Simulation summary

We ran MACE-MPA-0 (machine-learned potential) on ordered Hf0.25Zr0.75N in Pm-3m and found that its volume is 12 Å³ per atom.